rutile ZnF2 was studied in PET-MAD (a learned potential that was trained on r²SCAN), at its own relaxed structure and not DFT's, where its E_f equals -2.61 eV atom⁻¹. When it is measured, the formation enthalpy is -176 kcal/mol (rutile).
Ga2MgS4 (C2/c) was studied in revPBE+D3, where its E_f equals -0.98 eV atom⁻¹.
Within r²SCAN+D3, L12 Cu3Au (Pm-3m) is found to have an E_f of -0.04 eV atom⁻¹. In the lab, Cu3Au (Pm-3m) shows a formation enthalpy of -26.8 kJ/mol (L12).
NdN (Fm-3m) was studied in vdW-DF-cx, where its E_f equals -1.54 eV atom⁻¹. Measurements on NdN (Fm-3m) find a formation enthalpy of -73 kcal/mol (NaCl type).